CePt2B (P6222) by r2SCAN -> density 12.99 g/cm³, energy above competing phases -11 meV/atom, cohesive energy 6.37 eV/atom, states at Fermi level 0.36 per eV per atom
K3CoO2 (P42/mnm) by r2SCAN+U -> largest atomic moment 1.73 μB, magnetisation 0.00 T, lead of parallel spins over the best other order -0.6 meV per magnetic atom
LaLuIrO6 (P312) by r2SCAN -> magnetic moment 0.00 μB/atom
VCoAl5 (P4/mmm) by r2SCAN -> shear modulus 80 GPa, Young's modulus 196 GPa
FeGe2S5 (C2221) by r2SCAN -> largest atomic moment 3.18 μB, magnetisation 0.00 T, lead of parallel spins over the best other order -178 meV per magnetic atom
InGaS3 (R3m) by r2SCAN -> formation energy -0.77 eV/atom
Cs3Pb3BiSb2 (P3m1) by r2SCAN -> volume 44.3 Å³/atom
Mn4O2I3Br (Amm2) by r2SCAN -> density 4.67 g/cm³, energy above competing phases 79 meV/atom, cohesive energy 3.61 eV/atom